Simulation summary

VMoW2O8 (0 1 0) (Cmmm), film 6.8 angstroms in thickness by HSE (remark: doubtful) → total magnetic moment per atom 0.08 μ_B/atom
HMnCl3 (P-1) by rVV10 (remark: not the ground state) → total magnetic moment per atom 1.00 μ_B/atom